{"compound": "Ta5W", "space_group": "Cmmm", "method": "RPA@r²SCAN", "heat of formation [eV per atom]": -0.01}
{"compound": "Cu2HgS2SnTe2", "space_group": "C2", "method": "PET-OMAD-S (machine-learned potential)", "heat of formation [eV per atom]": -0.21}
{"compound": "C6TaTi5", "space_group": "P-3m1", "method": "r2SCAN", "heat of formation [eV per atom]": -1.02}
{"compound": "Cu2Ag3", "space_group": "Immm", "method": "HSE06", "heat of formation [eV per atom]": 0.07}
{"compound": "ZrPdGe2", "space_group": "P4/nmm", "method": "SevenNet-l3i5 (machine-learned potential)", "heat of formation [eV per atom]": -0.66}
{"compound": "TaPt", "space_group": "Pmma", "method": "LDA", "heat of formation [eV per atom]": -0.65}
{"compound": "K2Mg2PAs", "space_group": "P4mm", "method": "r2SCAN", "heat of formation [eV per atom]": -0.83}
{"compound": "As2Ga3In2P3", "space_group": "R3m", "method": "LDA", "remark": "doubtful: it includes the strain energy of another functional's geometry", "heat of formation [eV per atom]": -0.27}
{"compound": "GeP4SiZn2", "space_group": "I-4", "method": "SevenNet-l3i5 (machine-learned potential)", "heat of formation [eV per atom]": -0.28}
{"compound": "MgAl2SeS3", "space_group": "Cm", "method": "r²SCAN+D3(BJ)-ATM", "heat of formation [eV per atom]": -1.36}
{"compound": "OTi2Zr", "space_group": "Imma", "method": "SevenNet-l3i5 (machine-learned potential)", "remark": "doubtful: the cells may differ in a second way, such as a distortion that only some of them made, so their differences needn't come from the stated change", "heat of formation [eV per atom]": -1.36}
{"compound": "CsLaZnTe3", "space_group": "Cmcm", "method": "r²SCAN-L", "remark": "doubtful: it includes the strain energy of another functional's geometry", "heat of formation [eV per atom]": -1.33}
{"compound": "Ge2MgPdSr", "space_group": "I-4m2", "method": "HSE06", "heat of formation [eV per atom]": -0.65}
{"compound": "Cu2GeMnSe3Te", "space_group": "Cm", "method": "LAK", "remark": "doubtful: it includes the strain energy of another functional's geometry", "heat of formation [eV per atom]": -0.42}
{"compound": "Mg2CdZnSe2S2", "space_group": "Cm", "method": "SevenNet-0 (machine-learned potential)", "heat of formation [eV per atom]": -1.00}
{"compound": "Cu5Pd", "space_group": "Cmmm", "method": "PET-OMat-S (machine-learned potential)", "heat of formation [eV per atom]": -0.07}